At the r²SCAN+rVV10 on r²SCAN geometries level, (111) cleavage through a layer of substitutional Ru on Cu sites in cubic Cu (space group No. 225) (Γ_Ru = 9.04 nm⁻² (1 per 2 primitive 2D cells), cell charge q = 0, cleaved between atomic planes spaced by 2.06 Å) (remark: the same calculation in r2SCAN missed its lab check) shows a change in relaxed work of separation per Ru atom (bulk-to-surface segregation energy, negative if embrittling) of 0.25 eV and a relative change in relaxed cleavage energy compared with the pristine crystal of 9.7 %.